gas-phase dissociation SiF2(NEt2)⁺ → SiF2 + NEt2⁺ (rearranged) by ωB97M-V//ωB97X-D3(BJ) (remark: not checked against measurements) -> energy change on dissociation at 0 K 0.08 eV
TiH3(SH)⁻(g) → TiH3⁻(g) + SH(g) by ωB97M-V//ωB97X-D3(BJ) (remark: not checked against measurements; unsure, as CCSD(T) disagrees) -> energy change on dissociation at 0 K 3.92 eV
gas-phase dissociation AlHPh⁻ → AlPh⁻ + H by ωB97M-V//ωB97X-D3(BJ) (remark: not checked against measurements) -> energy change on dissociation at 0 K 2.98 eV
gas-phase dissociation CH3CO⁺ → CH2=C=O + H⁺, parent molecule: acetyl radical by ωB97M-V//ωB97X-D3(BJ) (remark: not checked against measurements) -> energy change on dissociation at 0 K 8.30 eV
gas-phase dissociation Pd(allyl)⁻ (rearranged) → Pd⁻ + allyl by ωB97M-V//ωB97X-D3(BJ) (remark: not checked against measurements) -> energy change on dissociation at 0 K 2.06 eV
the gas-phase dissociation NbF2Cl2⁻ → NbFCl2 + F⁻ by ωB97M-V//ωB97X-D3(BJ) (remark: not checked against measurements; a ground state's spin is unsure) -> energy change on dissociation at 0 K 4.19 eV
unimolecular decomposition of the free NbF2Cl cation to Cl + NbF2⁺ by ωB97M-V//ωB97X-D3(BJ) (remark: not checked against measurements) -> energy change on dissociation at 0 K 3.97 eV
the gas-phase dissociation YMe2⁺ → YMe⁺ + CH3 by ωB97M-V//ωB97X-D3(BJ) (remark: not checked against measurements) -> energy change on dissociation at 0 K 2.82 eV
unimolecular decomposition of the free MoOCl4 cation to Cl + MoOCl3⁺ by ωB97M-V//ωB97X-D3(BJ) (remark: not checked against measurements) -> energy change on dissociation at 0 K 0.49 eV
the gas-phase dissociation PdOF⁺ → PdF + O⁺ by ωB97M-V//ωB97X-D3(BJ) (remark: not checked against measurements) -> energy change on dissociation at 0 K 5.25 eV
gas-phase dissociation BH2(iPr)⁺ → BH(iPr) + H⁺ by ωB97M-V//ωB97X-D3(BJ) (remark: not checked against measurements) -> energy change on dissociation at 0 K 8.43 eV
the gas-phase dissociation acac⁻ → CH3CCHC(O)CH3 + O⁻, parent molecule: the neutral radical of the acetylacetonato ligand by ωB97M-V//ωB97X-D3(BJ) (remark: not checked against measurements) -> energy change on dissociation at 0 K 6.76 eV